DFT results

[optB88-vdW//rev-vdW-DF2] the reaction HCOOH* → CHOH* + O* on Mo(321) precovered with 1.2 C6H6 per nm², 1.67 nm² cell (remark: the same calculation in rev-vdW-DF2 missed its lab check on clean surfaces' barriers; any barrier to entering the layer is left out): energy of the transition state relative to the gas-phase reactant = -1.35 eV
[RPBE//rev-vdW-DF2] decomposition of surface-bound CH₃CH₂I to surface-bound CH₂CH₂I and H on Ru(0001) with 2.9 coadsorbed CH₂CHCH₂ per nm², slab cell with a surface area of 1.02 nm² (remark: any barrier to entering the layer is left out): energy of the transition state relative to the gas-phase reactant = 1.55 eV